Calculated properties

When Al (Fm-3m) is measured, the shear modulus is 26.5 GPa (fcc, polycrystal), the Young's modulus is 68.9 GPa (fcc), the C11 is 108 GPa (fcc) and the C12 is 62.6 GPa (single crystal, 293 K, ultrasonic). RPBE gives Al (Fm-3m) a density of states within about 0.2 eV of the Fermi energy of 0.382 states/eV per atom, a mean carrier speed at the Fermi energy of 14.92 10⁵ m/s, a Voigt–Reuss–Hill shear modulus of 36.22 GPa, a Hill-averaged Young's modulus of 94.44 GPa, a c11 of 124.5 GPa and a c12 of 57.97 GPa. DFT-PBE predicts that rhombohedral HfTi₂V₂N₅ (R3m) ((0001)-plane biaxial strain: +1.6%, cell clamped out of plane) has a density of states within about 0.2 eV of the Fermi energy of 0.651 states/eV per atom, an elastic strain energy of 9.132 meV per atom and a direction-averaged in-plane stress σip (positive for tension) of 9.122 GPa. DFT-r2SCAN gives monoclinic TiTa₂NbC₄ (P2/m) ((001) in-plane biaxial strain of +0.75%) a density of states within about 0.2 eV of the Fermi energy of 0.333 states/eV per atom, an elastic strain energy of 2.357 meV per atom and a direction-averaged in-plane stress σip (positive for tension) of 4.628 GPa. SCAN predicts that cubic LiLu₂Pt (Fm-3m) (at the lattice parameters of LiSc₂Pt) has a density of states within about 0.2 eV of the Fermi energy of 0.584 states/eV per atom and a mean carrier speed at the Fermi energy of 3.342 10⁵ m/s. DFT-PBE predicts that orthorhombic Re₃B (Cmcm) (+1% [100] uniaxial strain) has a density of states within about 0.2 eV of the Fermi energy of 0.570 states/eV per atom, an elastic strain energy of 1.815 meV per atom and a stress along the uniaxial loading direction (positive for tension) of 4.264 GPa. DFT (LDA) predicts that tetragonal TiVO₄ (I-4m2) ((001)-plane biaxial strain: +3.6%, cell clamped out of plane) has a density of states within about 0.2 eV of the Fermi energy of 0.586 states/eV per atom, a spin polarization near the Fermi level of 84.82 %, a largest on-site spin moment of 0.642 Bohr magnetons, an elastic strain energy of 44.19 meV per atom and a direction-averaged in-plane stress σip (positive for tension) of 16.61 GPa. DFT (LDA) gives PbSiPAs (R3m) a density of states within about 0.2 eV of the Fermi energy of 0.291 states/eV per atom and a mean carrier speed at the Fermi energy of 10.19 10⁵ m/s. revTPSS gives rhombohedral PbSiSb₂ (R3m) a density of states within about 0.2 eV of the Fermi energy of 0.284 states/eV per atom and a mean carrier speed at the Fermi energy of 5.241 10⁵ m/s. DFT (LDA) gives tetragonal Ca₂HgH₆ (I4/mmm) a density of states within about 0.2 eV of the Fermi energy of 0.071 states/eV per atom. DFT-PBE gives rhombohedral PtAuHg₂Ge₂ (R-3m) a density of states within about 0.2 eV of the Fermi energy of 0.433 states/eV per atom. DFT-PBEsol predicts that orthorhombic Au₆GaSb (Pmm2) has a density of states within about 0.2 eV of the Fermi energy of 0.320 states/eV per atom. DFT-PBEsol gives orthorhombic ordered Hf₀.₅Ti₀.₅Si (Amm2) (at the lattice parameters of HfTiGe₂) a density of states within about 0.2 eV of the Fermi energy of 0.521 states/eV per atom and a mean carrier speed at the Fermi energy of 3.922 10⁵ m/s.